DFT results

| formula | space group | method | remark | ΔE$_f$ [eV atom⁻¹] |
|---|---|---|---|---|
| InZrCu$_4$ | F-43m | PET-OMat-S (machine-learned potential) | - | -0.1 |
| Ba$_3$SrAu$_2$O$_4$I$_2$ | Cm | DFT-r2SCAN | - | -2.1 |
| Sc$_2$RhSn | P4/mmm | DFT-HSE06 | doubtful: it includes the strain energy of another functional's geometry | -0.9 |
| Rb2CdHgSb2 | P-6m2 | mBEEF | - | -0.5 |